Compound & Symmetry & Case & Method & Remark & Result \\
\hline
trigonal CoIrSi₆Ti & P3m1 & P = 4.5 GPa & LDA & - & density of states within about 0.2 eV of the Fermi level 0.385 states/eV per atom \\
orthorhombic N₃TiZr₂ & Immm & - & LDA & doubtful: it includes the strain energy of another functional's geometry & energy of formation -2.1 eV per atom \\